First-principles data

Crystal & Case & Theory & Cu–O(carboxyl) Wiberg bond index & Cu–OH Wiberg bond index \\
\hline
aqueous species Cu(C$_7$H$_5$O$_3$)(OH)⁻ & linear, singlet, ligand bound by 1 carboxyl O, protonated at phenolic O; ligand, in any protonation state: salicylate & ωB97M-V/SMD//B3LYP-D4 with no outer waters & 0.23 & 0.30 \\